Calculated properties

DFT (r2SCAN) predicts that tetragonal CeAg2Ge2 (I4/mmm) has a Ge 4s electron count per atom (filled states) of 1.4, a normalized first moment of the occupied Ge 4s projected density of states about EF of -9.08 eV, a Ge 4p electron count per atom (filled states) of 3.1 and a normalized first moment of the occupied Ge 4p projected density of states about EF of -3.16 eV.

DFT (r2SCAN) predicts that CsCl-type LuPd has a Lu 5d electron count per atom (filled states) of 2.0, a normalized first moment of the occupied Lu 5d projected density of states about EF of -2.71 eV, a Lu 4f electron count per atom (filled states) of 14, a normalized first moment of the occupied Lu 4f projected density of states about EF of -5.19 eV, a Pd 4d electron count per atom (filled states) of 9.2 and a normalized first moment of the occupied Pd 4d projected density of states about EF of -3.59 eV.

DFT (r2SCAN) predicts that Mg2ZnWN4 (I-42m) has a Zn 3d electron count per atom (filled states) of 10, a band center ε_3d − E_VBM of occupied Zn states of -5.36 eV, a W 5d electron count per atom (filled states) of 3.5, a band center ε_5d − E_VBM of occupied W states of -3.46 eV, a N 2p electron count per atom (filled states) of 4.6 and a band center ε_2p − E_VBM of occupied N states of -2.19 eV.

DFT (r2SCAN) predicts that tetragonal ScZrFeNi (P4mm) has a Ni 3d electron count per atom (filled states) of 8.9 and a normalized first moment of the occupied Ni 3d projected density of states about EF of -2.17 eV.

DFT (r2SCAN) predicts that Ta2BC (Cmcm) has a Ta 5d electron count per atom (filled states) of 3.9, a normalized first moment of the occupied Ta 5d projected density of states about EF of -4.06 eV, a B 2p electron count per atom (filled states) of 2.6, a normalized first moment of the occupied B 2p projected density of states about EF of -4.88 eV, a C 2p electron count per atom (filled states) of 3.3 and a normalized first moment of the occupied C 2p projected density of states about EF of -5.07 eV.

DFT (r2SCAN) gives La2Rh3Ir2B4 (Fmmm) an Ir 5d electron count per atom (filled states) of 7.7, a normalized first moment of the occupied Ir 5d projected density of states about EF of -4.34 eV, a B 2p electron count per atom (filled states) of 2.4 and a normalized first moment of the occupied B 2p projected density of states about EF of -4.39 eV.

DFT (r2SCAN) gives Sc6Co2Si (Immm) a Sc 3d electron count per atom (filled states) of 1.9, a normalized first moment of the occupied Sc 3d projected density of states about EF of -1.54 eV, a Co 3d electron count per atom (filled states) of 8.0, a normalized first moment of the occupied Co 3d projected density of states about EF of -1.80 eV, a Si 3p electron count per atom (filled states) of 3.4 and a normalized first moment of the occupied Si 3p projected density of states about EF of -2.63 eV.

DFT (r2SCAN) gives orthorhombic SrYNi2Si4 (Amm2) an Y 4d electron count per atom (filled states) of 2.2, a normalized first moment of the occupied Y 4d projected density of states about EF of -2.83 eV, a Ni 3d electron count per atom (filled states) of 8.9, a normalized first moment of the occupied Ni 3d projected density of states about EF of -2.44 eV, a Si 3p electron count per atom (filled states) of 3.1 and a normalized first moment of the occupied Si 3p projected density of states about EF of -3.36 eV.

DFT (r2SCAN) predicts that BaY(PO4)2 (C2/m) has an O 2p electron count per atom (filled states) of 5.0 and a band center ε_2p − E_VBM of occupied O states of -2.56 eV.

DFT (r2SCAN) predicts that BaRu4Sb12 (Im-3) has a Sb 5p electron count per atom (filled states) of 3.3 and a normalized first moment of the occupied Sb 5p projected density of states about EF of -2.68 eV.

r2SCAN+rVV10 predicts that monoclinic C11H8Br3HgN3O (C2/m) has a Hg 5d electron count per atom (filled states) of 9.9, a band center ε_5d − E_VBM of occupied Hg states of -6.57 eV, a C 2p electron count per atom (filled states) of 2.6, a band center ε_2p − E_VBM of occupied C states of -5.19 eV, an O 2p electron count per atom (filled states) of 4.6 and a band center ε_2p − E_VBM of occupied O states of -3.12 eV.

DFT (r2SCAN) gives cubic Fe7Al4Ge6 (Im-3m) a Fe 3d electron count per atom (filled states) of 6.9, a normalized first moment of the occupied Fe 3d projected density of states about EF of -2.43 eV, an Al 3p electron count per atom (filled states) of 2.1, a normalized first moment of the occupied Al 3p projected density of states about EF of -5.09 eV, a Ge 4s electron count per atom (filled states) of 1.4 and a normalized first moment of the occupied Ge 4s projected density of states about EF of -9.27 eV.